Compound, Space group, Theory, Net moment without the 4f moments of Er [μB per formula unit]
Rb3CeEr2S6, C2/m, r2SCAN+rVV10, 0.00
GdEr4Al15, R-3m, r²SCAN, 0.00